{"formula": "(101)-oriented α-cristobalite SiO2 with 4.9 single surface silanol groups per square nanometer", "case": "etch step (*O)3SiF + H2S(g) → (*O)2SiF(SH) + *OH (H2S breaking the Si-O back bond), computational cell spanning 1.63 nm² in the surface plane", "xc": "rev-vdW-DF2//r2SCAN+rVV10", "remark": "r2SCAN+rVV10 missed its lab check on barriers", "activation barrier relative to the adsorbed reactants [eV]": 1.83, "TS energy relative to isolated reactants [eV]": 1.36, "reverse barrier [eV]": 0.23}
{"formula": "amorphous oxide of In and Ga in the atomic ratio 1:1", "case": "In atom (neighbours O at 2.05, 2.07, 2.08, 2.21 and 2.23 Å; nearest metal In at 2.94 Å; 4.87 Å from the defect) at an O vacancy holding two H (charge +1; as H2; the missing O was bonded to 1 In and 2 Ga; nearest metals Ga at 1.8 Å, In at 2.1 Å, Ga at 3.0 Å, Ga at 3.0 Å and Ga at 3.2 Å)", "xc": "HSE06 on r2SCAN geometries", "remark": "a learned potential made the glass; it may ionize in a larger cell; this form is never the stable one in HSE06", "s-orbital spin population in the atom's PAW sphere [electrons]": 0.005, "α minus β p-electron population in the atom's PAW sphere [electrons]": 0.002, "on-site d spin population (PAW sphere) [electrons]": 0.001}
{"formula": "carbon at a Σ5 (001) twist grain boundary in face-centered cubic copper", "case": "interstitial occupancy, solute areal density of 1.56×10¹⁴ cm⁻²", "xc": "LAK + Landauer transport", "remark": "the same calculation in r2SCAN missed its lab check on pure metals' clean boundaries; the solute changed the boundary's structure; may not be converged", "added area-specific resistance vs. the undoped boundary [fΩ m²]": 0.095, "specific resistance (resistance × area) [fΩ m²]": 0.251, "mean electron reflection probability [%]": 21.7, "Landauer conductance divided by cross-sectional area [×10¹⁵ S/m²]": 0.8648}
{"formula": "tetragonal HfO2 (P42/nmc)", "case": "epitaxial constraint: polar phase (101), biaxial strain -2%, orientation chosen by lowest energy for this phase", "xc": "PBEsol", "remark": "the same calculation in r2SCAN+rVV10 missed its lab check", "mean static dielectric constant at fixed strain": 52.0, "zero-frequency out-of-plane permittivity, strain-clamped, with the fourfold axis roughly 45° from the film normal": 55.5, "lowest principal clamped static permittivity ε^S": 17.4, "intermediate principal static dielectric constant (strain-clamped)": 56.9, "maximum principal static dielectric constant, strain-clamped": 81.7}
{"formula": "ordered Hf0.5Zr0.5O2", "sg": "Pc", "case": "Ga_Hf defect, total magnetic moment 0 μB for q = -1 and 1 μB for q = -2", "xc": "HSE06", "remark": "one charge is never the lowest (negative U); the host itself traps this carrier about as well", "(-2/-1) defect level above the top of the valence band [eV]": 5.46, "(-2/-1) defect level below the bottom of the conduction band [eV]": 0.16}
{"formula": "elementary step NH3* + Cl* ⟶ NH2* + HCl* on Cl-precovered Rh(111) at 6.0 Cl per nm²", "case": "1.01 nm² of surface per periodic cell", "xc": "rev-vdW-DF2", "remark": "not checked against measurements", "ΔE_rxn (species adsorbed separately) [eV]": 1.40}
{"formula": "amorphous InGaZnO4 of low density (5.53 g/cm³)", "case": "O atom (bonded to 3 In and 1 Zn; 3.04 Å from the defect) at an O vacancy holding two H (charge 0; as two H on metals; the missing O was bonded to 2 In and 1 Zn; nearest metals In at 2.0 Å, Zn at 2.1 Å, In at 2.1 Å, Zn at 3.6 Å and Zn at 3.6 Å)", "xc": "r2SCAN", "remark": "not checked against measurements; a learned potential made the glass; with the core hole its sign may differ", "O 1s XPS binding energy shift (initial-state approximation) referenced to the mean of all O sites in the defect-free film [eV]": -0.02, "ΔEB(O 1s, initial state) with respect to the same site in the defect-free cell [eV]": 0.18}
{"formula": "reaction RuCl2(CO)3(g) + 3 N2O(g) → Ru(s) + 3 CO2(g) + Cl2(g) + 3 N2(g)", "xc": "ωB97M-V with measured sublimation enthalpies", "remark": "this method missed its lab check", "ΔrH(298 K) [eV]": -8.92}